Task: estimate the r²SCAN+rVV10 result for C18H15BrO3 (#4).
Answer: electron density of states mass 8.8 m_e, effective density of conduction states at 300 K 6.5e+20 per cm³, distance to the next conduction band 0.00 eV, hole mass 5.2 m_e, hole density of states mass 4.5 m_e and effective density of valence states at 300 K 2.4e+20 per cm³

Task: estimate the r2SCAN result for NbMoMn4 (F-43m).
Answer: colour CIELAB (L*) 80, colour CIELAB (a*) 0.00, colour CIELAB (b*) 1 and colour CIELAB (C*) 1